DFT results

crystal & space group & system & theory & remark & defect formation enthalpy ΔHf [eV] \\
\hline
orthorhombic Sb2Se3 & Pnma, no. 62 & neutral Vac_{Sb} center (5-fold site), 40-atom cell, Sb-rich & DFT (LDA) & doubtful: it includes the strain energy of another functional's geometry & 2.79 \\
Al8P7As & R3m & neutral Al vacancy (site 5 of 8), 48-atom cell, from the pure elements & DFT-PBE & - & 5.13 \\
Hf2CSn MAX phase & - & neutral Sn_{Hf} center, 32-atom cell, from the pure elements & DFT-PBEsol & - & 4.23 \\
cubic LiMg2Ga & Fm-3m, no. 225 & neutral N_{i} center, 32-atom cell, from the pure elements & DFT-PBE & doubtful: it includes the strain energy of another functional's geometry & -0.33 \\